Simulation summary

| Formula | Symmetry | Case | Functional | Remark | Result |
|---|---|---|---|---|---|
| MgCd2C3N6(010) slab | #12 | 5.2 Å film | r2SCAN meta-GGA | - | mean distance to the nearest neighbour 1.460 Å; distance between the film's outermost nuclei 3.298 Å; shortest distance between two atoms 1.223 Å |
| In2AlGaP4(010) slab | #8 | 10.1 Å film | r2SCAN meta-GGA | - | mean distance to the nearest neighbour 2.396 Å; distance between the film's outermost nuclei 8.594 Å; shortest distance between two atoms 2.314 Å |
| Ti2SiGe(010) slab | #187 | 5.2 Å film | DFT (PBEsol) | - | mean distance to the nearest neighbour 2.509 Å; distance between the film's outermost nuclei 3.931 Å; shortest distance between two atoms 2.493 Å |
| NaLaTi2O6(100) slab | #121 | 5.5 Å film | DFT (PBE) | - | mean distance to the nearest neighbour 1.963 Å; distance between the film's outermost nuclei 4.537 Å; shortest distance between two atoms 1.776 Å |
| CoPI | Pca21 | sheet, 1 layer | rev-vdW-DF2 | doubtful: the cells may differ in a second way, such as a distortion that only some of them made, so their differences needn't come from the stated change | mean distance to the nearest neighbour 2.243 Å; lattice constant a 5.453 Å; lattice constant b 6.051 Å |
| HgZnSSe(11-20) slab | #160 | 4.1 Å film | DFT (PBEsol) | - | mean distance to the nearest neighbour 2.338 Å; distance between the film's outermost nuclei 2.473 Å; shortest distance between two atoms 2.263 Å |
| TaPbSe2(11-20) slab | #187 | 7.0 Å film | DFT (PBE) | - | mean distance to the nearest neighbour 2.663 Å; distance between the film's outermost nuclei 5.472 Å; shortest distance between two atoms 2.468 Å |
| Pd3Ni(001) slab | #15 | 4.4 Å film | DFT (PBEsol) | - | mean distance to the nearest neighbour 2.552 Å; distance between the film's outermost nuclei 2.272 Å; shortest distance between two atoms 2.403 Å |
| ZrSn2S6 | #12 | sheet, 1 layer | r2SCAN+D3(BJ) | - | mean distance to the nearest neighbour 2.561 Å; height between the outermost atoms 2.951 Å; lattice constant a 3.659 Å; lattice constant b 19.13 Å |
| SiC | #187 | sheet, 3 layers | rev-vdW-DF2 | - | mean distance to the nearest neighbour 1.787 Å; height between the outermost atoms 6.659 Å; mean spacing of the layers 3.324 Å |
| NiAl(001) slab | #198 | 4.6 Å film | DFT (PBE) | - | mean distance to the nearest neighbour 2.375 Å; distance between the film's outermost nuclei 3.016 Å; shortest distance between two atoms 2.350 Å |
| InP | - | (110) film, about 10 Å thick, with Al for the outermost In | DFT (PBE) | - | mean distance to the nearest neighbour 2.572 Å; height between the outermost atoms 7.730 Å; distance from a replaced site to the nearest atom of the rest of the film 2.408 Å |
| HfTaSi(010) slab | #46 | 6.3 Å film | DFT (PBEsol) | - | mean distance to the nearest neighbour 2.590 Å; distance between the film's outermost nuclei 4.968 Å; shortest distance between two atoms 2.463 Å |
| nisbite (NiSb2) | - | (010) slab, 9.5 Å film | DFT (PBE) | - | mean distance to the nearest neighbour 2.518 Å; distance between the film's outermost nuclei 8.119 Å; shortest distance between two atoms 2.478 Å |
| In2GaAsSb2(010) slab | #44 | 8.6 Å film | r2SCAN meta-GGA | - | mean distance to the nearest neighbour 2.787 Å; distance between the film's outermost nuclei 6.100 Å; shortest distance between two atoms 2.624 Å |
| PdTeSe(11-20) slab | #156 | 5.9 Å film | DFT (PBE) | - | mean distance to the nearest neighbour 2.546 Å; distance between the film's outermost nuclei 3.698 Å; shortest distance between two atoms 2.461 Å |